DFT results

| Crystal | Space group | Functional | Hole mass (harmonic mean over directions) [m_e] | Shear modulus (Hill average) [GPa] | Young's modulus (Hill average) [GPa] | Highest zone-centre vibration of the computed cell [cm⁻¹] | Poisson's ratio (Hill average) | Longitudinal speed of sound in a polycrystal [km/s] |
|---|---|---|---|---|---|---|---|---|
| Na2HI | P4/mmm | PBEsol | 1.176 | 10.34 | 25.91 | 389.7 | 0.253 | 3.421 |